DFT results

[HSE] tetragonal PtB (space group I4/mmm) (remark: without LO-TO splitting): maximum zone-center phonon frequency (no LO-TO splitting) = 969 1/cm
[PET-OMAD-S (machine-learned potential)] rhombohedral CdHg4SeTe4 (space group R3m) (remark: without LO-TO splitting): maximum zone-center phonon frequency (no LO-TO splitting) = 161 1/cm